ordered Sr0.25Ca0.75Te0.25S0.75 (Amm2) was studied in DFT (r2SCAN), where its mean atomic volume equals 26.6 Å3/atom.

Within hybrid DFT (HSE06), ordered MgSiP0.5Sb1.5 (C2) is found to have a mean atomic volume of 27.4 Å3/atom.

Within DFT (PBEsol), MgNb2Rh3 (P4/mmm) is found to have a mean atomic volume of 15.2 Å3/atom.

ordered Ga0.25Al0.75P0.75Sb0.25 (Cm) (uniaxial [010] strain of -2%) was studied in r²SCAN-L, where its mean atomic volume equals 22.1 Å3/atom.

TiZr2Si2 (P4/mbm) was studied in SOGGA11, where its mean atomic volume equals 18.3 Å3/atom.

ordered Hg0.5Zn0.5Te (I-42d) (P = 4.5 GPa) was studied in GAM, where its mean atomic volume equals 31.4 Å3/atom.

SbRh3 (Pm-3m) (biaxially strained by +2.4% in the (001) plane) was studied in DFT (PBEsol), where its mean atomic volume equals 15.2 Å3/atom.

V2GaC (P63/mmc) (+1.2% uniaxial strain along [11-20]) was studied in r²SCAN+SOC, where its mean atomic volume equals 11.9 Å3/atom.